DFT results

Calculations on a (010)-oriented CaZnAs surface (#12) (10.5 Å film) with r2SCAN+rVV10 yield a surface energy per unit area of 0.84 J/m².
With r2SCAN, we obtain for a (100)-oriented Hf2Mo3Ge4 surface (#14) (12.8 Å film) a surface energy per unit area of 1.63 J/m².
Calculations on a (100)-oriented Gd2S3-type scandium sesquioxide surface (8.4 Å film) with HISS (remark: doubtful: it includes the strain energy of another functional's geometry) yield a surface energy per unit area of 0.76 J/m².
Calculations on the (10-10) surface of BaHfS3 (R-3c) (4.1 Å film) with PBEsol yield a surface energy per unit area of 0.47 J/m².
With rMS-RPBEl, we obtain for a (010)-oriented Ba2SrWO6 surface (#12) (9.0 Å film) (remark: doubtful: it includes the strain energy of another functional's geometry) a surface energy per unit area of 0.80 J/m².
Calculations on a (110)-oriented L21 MnFe2Al surface (7.9 Å film) with vdW-DF-cx (remark: not the ground state; doubtful: it includes the strain energy of another functional's geometry) yield a surface energy per unit area of 3.19 J/m².
Calculations on a (001)-oriented TiIn surface (#51) (10.2 Å film) with HSE06 (remark: doubtful: it includes the strain energy of another functional's geometry) yield a surface energy per unit area of 1.25 J/m².
As measured, CeO2 (Fm-3m) has a mean surface energy of 1.16 J/m² (surface enthalpy, anhydrous surface, averaged over facets, calorimetry on nanoparticles). With optB88-vdW, we obtain for the (111) surface of ceria (CeO2) (Fm-3m) (12.5 Å film) (remark: doubtful: it includes the strain energy of another functional's geometry) a surface energy per unit area of 0.86 J/m².
With r2SCAN+SOC, we obtain for a (110)-oriented MgRhSb surface (#216) (10.9 Å film) (remark: doubtful: it includes the strain energy of another functional's geometry) a surface energy per unit area of 1.05 J/m².
With r2SCAN+rVV10, we obtain for a (11-20)-oriented MgLaNi2P2 surface (#164) (5.9 Å film) a surface energy per unit area of 1.55 J/m².
Calculations on a (010)-oriented RbSb surface (#14) (7.2 Å film) with PBEsol yield a surface energy per unit area of 0.30 J/m².
With PBEsol, we obtain for the (010) surface of Cs2SnHg2Te4 (C2/m) (9.4 Å film) a surface energy per unit area of 0.24 J/m².
With PET-OMat-S (machine-learned potential), we obtain for a (001)-oriented NaCl-type neptunium mononitride surface (19.2 Å film) a surface energy per unit area of 1.14 J/m².
Calculations on a (100)-oriented Fr2HgF2Cl2 surface (#139) (9.9 Å film) with r2SCAN yield a surface energy per unit area of 0.20 J/m².
With r2SCAN+SOC, we obtain for a (10-10)-oriented Sc2Rh3Ga surface (#164) (7.6 Å film) (remark: doubtful: it includes the strain energy of another functional's geometry) a surface energy per unit area of 2.02 J/m².
With HSE06, we obtain for the (101) surface of VSn2 (I4/mcm) (8.3 Å film) (remark: doubtful: it includes the strain energy of another functional's geometry) a surface energy per unit area of 0.98 J/m².